| Formula | Space group | Functional | Result |
|---|---|---|---|
| Al4 Br1 Cu4 P1 Se6 | #216 | DFT (PBEsol) | E_form -0.55 eV atom⁻¹ |
| Li1 Mg2 Na1 O8 Sb2 | #82 | DFT (r2SCAN) | E_form -2.11 eV atom⁻¹ |
| Pb1 S1 | #63 | HSE06+D3 | magnetic moment per atom 0.00 Bohr magnetons per atom |
| Fe1 Ge2 La1 O7 | #152 | r2SCAN+U | max. atomic moment 3.76 Bohr magnetons; saturation magnetization 0.00 T; ferromagnetic stabilization energy relative to the lowest competing magnetic order -16 meV per magnetic atom |